DFT results

amorphous InGaZnO4 (cooled at 3 K/ps), O atom (bonded to 3 Ga at 1.80 to 1.97 Å), defect-free, quenched sample 1 / HSE06 on r²SCAN geometries (remark: such values missed their lab check; a learned potential made the glass) / quadrupole coupling C_Q of ¹⁷O 5.08 MHz